solid Cr(C5H4Me)2 (molecular crystal, space group P21/c, 4 formula units per primitive cell) was studied in r2SCAN-D4//rev-vdW-DF2 (remark: the same calculation in rev-vdW-DF2 missed its lab check on differences between like compounds), where its ΔH_subl at T = 298 K equals 80.2 kJ/mol.

solid Ga(iPr-guan)3 (molecular crystal, space group P-1, 2 formula units per primitive cell, hypothetical packing copied from the In analogue) was studied in r2SCAN+rVV10//rev-vdW-DF2 (remark: the same calculation in rev-vdW-DF2 missed its lab check on differences between like compounds), where its ΔH_subl at T = 298 K equals 154.4 kJ/mol.

Within r2SCAN-D4//rev-vdW-DF2, solid Nd(C12H22NO2)3 (C12H22NO2 has SMILES CCC(C=C([O-])C(C)(C)C)=NCCOC) (molecular crystal, space group P-1, 2 formula units per primitive cell) (remark: the same calculation in rev-vdW-DF2 missed its lab check on differences between like compounds) is found to have a ΔH_subl at T = 298 K of 159.3 kJ/mol.

solid W(C5H4tBu)2H2 (molecular crystal, space group P-1, 2 formula units per primitive cell, hypothetical packing copied from the Mo analogue) was studied in r2SCAN-D4//rev-vdW-DF2 (remark: the same calculation in rev-vdW-DF2 missed its lab check on differences between like compounds), where its ΔH_subl at T = 298 K equals 102.8 kJ/mol.